vacant O site in amorphous InGaZnO4 (3 K/ps quench), mean over samples
functional: HSE06 (relaxed in HSE06) + transition-state theory with r²SCAN prefactors
remark: a learned potential made the glass; not checked against measurements
log10 of the defect diffusion coefficient in cm²/s at 100 °C, with the Fermi level at the CBM and trapping at charge 0: -22.7
log10 of the defect diffusion coefficient in cm²/s at 200 °C, with the Fermi level at the CBM and trapping at charge 0: -18.0
log10 of the defect diffusion coefficient in cm²/s at 300 °C, with the Fermi level at the CBM and trapping at charge 0: -15.0
log10 of the defect diffusion coefficient in cm²/s at 400 °C, with the Fermi level at the CBM and trapping at charge 0: -12.9

hydrogen interstitial defect in a-Ga-Zn-O, Ga/Zn = 2/1, independent structural model 3 with 168 atoms
functional: HISS + transition-state theory with r²SCAN prefactors
remark: a learned potential made the glass; the activation energy is too high, to judge by measurements
common logarithm of the defect's diffusion coefficient in cm² s⁻¹, charge state +1, 100 °C: -21.1
common logarithm of the defect's diffusion coefficient in cm² s⁻¹, charge state +1, 200 °C: -17.0
common logarithm of the defect's diffusion coefficient in cm² s⁻¹, charge state +1, 300 °C: -14.3
common logarithm of the defect's diffusion coefficient in cm² s⁻¹, charge state +1, 400 °C: -12.3

hydrogen interstitial defect in a-In-Zn-O, In/Zn = 5/1, independent structural model 3 with 174 atoms
functional: r²SCAN + transition-state theory
remark: a learned potential made the glass; the activation energy is too high, to judge by measurements; corrected for the glass's own relaxation
common logarithm of the defect's diffusion coefficient in cm² s⁻¹, charge state +1, 100 °C: -15.3
common logarithm of the defect's diffusion coefficient in cm² s⁻¹, charge state +1, 200 °C: -12.5
common logarithm of the defect's diffusion coefficient in cm² s⁻¹, charge state +1, 300 °C: -10.6
common logarithm of the defect's diffusion coefficient in cm² s⁻¹, charge state +1, 400 °C: -9.4

V_O in amorphous In-Ga-O (In:Ga = 2:1 at. ratio), independent structural model 4 with 180 atoms
functional: DD-PBE0 + transition-state theory with r²SCAN prefactors
remark: a learned potential made the glass; not checked against measurements
common logarithm of the defect's diffusion coefficient in cm² s⁻¹, charge state +2, 100 °C: -21.3
common logarithm of the defect's diffusion coefficient in cm² s⁻¹, charge state +2, 200 °C: -17.0
common logarithm of the defect's diffusion coefficient in cm² s⁻¹, charge state +2, 300 °C: -14.2
common logarithm of the defect's diffusion coefficient in cm² s⁻¹, charge state +2, 400 °C: -12.3